According to PBEsol, Li2CN2 (I4/mmm) ([001] axis strained uniaxially by +1%) has a hole mass (harmonic mean over directions) of 1.109 m_e, a shear modulus (Hill average) of 16.76 GPa, a Young's modulus (Hill average) of 45.32 GPa, an elastic constant C11 of 62.63 GPa and an elastic constant C12 of 31.02 GPa. At the PBEsol level, Al4AsP3 (P-43m) shows a hole mass (harmonic mean over directions) of 0.321 m_e, a shear modulus (Hill average) of 44.12 GPa, a Young's modulus (Hill average) of 112.5 GPa, a highest zone-centre vibration of the computed cell of 423.2 cm⁻¹, an energy of mixing from AlAs and AlP in the F-43m structure of 5.259 meV/atom and a Poisson's ratio (Hill average) of 0.275. At the r²SCAN level, NaTaN2 (R-3m) ((11-20) biaxial strain, ε = -0.8%) shows a hole mass (harmonic mean over directions) of 0.361 m_e, an energy relative to the unstrained cell of 1.722 meV/atom and a mean in-plane stress, positive in tension of -2.844 GPa. According to r²SCAN, O3-LiCoO2 has a hole mass (harmonic mean over directions) of 3.880 m_e.